{"formula": "Ag1 Au1 In1", "sg": "I4mm, No. 107", "case": "(110) surface, film 6.7 angstroms in thickness", "xc": "HSE06", "remark": "doubtful: it includes the strain energy of another functional's geometry", "surface energy [J/m²]": 0.57}
{"formula": "B3 Re1 U1", "sg": "P63/mmc, No. 194", "case": "Zr incorporated on the U sublattice, 1/6 substitution", "xc": "PET-OMat-S (machine-learned potential)", "substitution energy [eV]": -0.13}
{"formula": "TiMoNi2Al4", "sg": "Pmm2", "case": "neutral Mo vacancy, 32-atom cell", "xc": "PBEsol+DMFT", "largest lasting moment of a d shell in the paramagnet [μB]": 0.275, "largest instantaneous moment of a d shell [μB]": 1.762}
{"formula": "Na1 P1 Se3", "sg": "P-1, No. 2", "case": "neutral vacancy on the Se sublattice (site 2 of 3), 30-atom supercell, elemental reference states", "xc": "LDA", "remark": "doubtful: it includes the strain energy of another functional's geometry", "formation energy [eV]": 0.80}
{"formula": "rock salt hafnium(IV) carbide", "case": "Br incorporated on the C sublattice, 1/16 substitution", "xc": "optB88-vdW", "remark": "doubtful: it includes the strain energy of another functional's geometry", "substitution energy [eV]": 3.13}
{"formula": "Ge1 Nb3 Si2 Ti3", "sg": "P-62m, No. 189", "xc": "HISS+SOC", "volume [Å³ per atom]": 15.7}
{"formula": "Ag3In2GaSe6", "sg": "C2", "case": "Pb substituting for In (site 1 of 3), 1 in 4", "xc": "r2SCAN", "remark": "doubtful", "computed widest gap near the Fermi level [eV]": 0.522}
{"formula": "Be1 S1 Te1 Zn1", "sg": "Cm, No. 8", "xc": "BEEF-vdW", "formation energy [eV per atom]": -0.59}